At the GFN1-xTB (tight binding) level, ordered Sn₀.₂₅Ge₀.₁₂₅Si₀.₆₂₅ [Cm] (-1% [100] uniaxial strain) shows an energy relative to the unstrained structure of 0.619 meV atom⁻¹ and an applied uniaxial stress (σ > 0 for tension) of -0.797 GPa.